Computed values

HISS gives O vacancy with added N near the amorphous HfO₂/amorphous InGa₃Zn₂O₈ interface (1.4 Å deep in a-InGa₃Zn₂O₈, measured from interface 1) (remark: one site in one model; includes a wider rearrangement of the stack; a lower state of another sort isn't counted; a lower structure may be missing; an unsure charge correction; not checked against measurements) a binding energy (positive if bound) relative to a free N atom (charge +2 before and after) of 2.46 eV.
HISS gives an O vacancy with added N near the interface of amorphous HfO2 on amorphous Al2O3 (0.1 Å into the amorphous Al2O3 from interface 1) (remark: one site in one model; a nearby site is lower; a lower state of another sort isn't counted; not checked against measurements) a binding energy (positive if bound) relative to a free N atom (charge +1 before and after) of 5.14 eV.